{"compound": "Si(100) 2×1 with both atoms of every dimer bearing one Cl", "system": "etch step (*Si)2(*SiCl)Si• + F2(g) → (*Si)2(*SiCl)SiF + F(g) (the dangling bond taking F from F2), lateral cell area of 1.18 nm²", "method": "rev-vdW-DF2//r2SCAN+rVV10", "remark": "not checked against measurements; other bonds change too", "reaction energy (from the separated reactants to the separated products) [eV]": -3.60}
{"compound": "aqueous cleavage of the Si-C bond of Si(OH)3-CH2Cl (a cluster model of a low-k film, as made or after a plasma) by HF2⁻", "system": "3 additional explicit H₂O, etchant at 1 mol L⁻¹, associative reaction path", "method": "ωB97M-V/SMD//B3LYP-D4", "remark": "this method missed its lab check", "Gibbs energy barrier at 25 °C (largest rise from the reactants or any minimum reached first) [kJ/mol]": 128.2, "log10 of the Eyring rate per bond in s⁻¹ (25 °C, 1 mol/L of etchant)": -9.7, "log10 of the second-order Eyring rate constant per bond in L mol⁻¹ s⁻¹ (25 °C, dilute limit)": -9.7}
{"compound": "wurtzite BeO with Mg on 8.33% of the cation sites", "system": "stress-free, one quasi-random Be44Mg4O48 cell", "method": "r2SCAN", "remark": "not checked against measurements", "lattice constant a [Å]": 2.745, "lattice constant c [Å]": 4.419}
{"compound": "aqueous oxidation of the Si-H bond of Si(SiH3)(PH2)(OH)-H (a cluster model of silicon with phosphorus) by H2O2", "system": "3 additional explicit water molecules, 1 M etchant, stepwise oxidation, alternative to the lowest pathway found", "method": "PBE0-D3(BJ)/SMD//B3LYP-D4", "remark": "this method missed its lab check", "Gibbs energy barrier at 25 °C (largest rise from the reactants or any minimum reached first) [kJ/mol]": 107.8}